Simulation summary

| Formula | System | Theory | Remark | Harmonic frequency ω [cm^-1] | Harmonic wavenumber after ¹⁴N → ¹⁵N isotopic substitution at the defect N atom [cm^-1] | Harmonic vibrational frequency with ¹⁸O substituted for ¹⁶O at an O site 1.37 Å from the defect N atom [cm^-1] |
|---|---|---|---|---|---|---|
| alpha-aluminum(III) oxide | complex of a nitrogen atom occupying an oxygen lattice site and a gallium atom occupying an aluminum lattice site, charge +4, C1 symmetry, local vibrational mode: the highest of 2 | DFT-r2SCAN | its lab check passed, but had no case like this | 1035 | 1015 | 1019 |